Simulation summary

Formula, System, Theory, Remark, Initial-state ΔBE(Zn 1s) vs. the Zn mean in the defect-free film [eV], "Zn 1s binding energy shift in the initial-state approximation, relative to the same atom without the defect [eV]"
InGaZnO4 in the amorphous state, "Zn atom (bonded to 4 O; 3.75 Å from the defect) at an O vacancy holding one H (charge -1; as H on metal; the missing O was bonded to 2 Ga and 1 Zn; nearest metals Zn at 1.6 Å, Ga at 1.8 Å, Ga at 1.9 Å, Zn at 3.2 Å and In at 3.3 Å)", r2SCAN, "not checked against measurements; a learned potential made the glass; it may ionize in a larger cell; metals trap two of the electrons, and in HSE06 such forms are almost never as stable as charge +1; without the cell's charged background, about 0.2 eV higher per unit of positive charge; with the core hole its sign may differ", 0.09, 0.07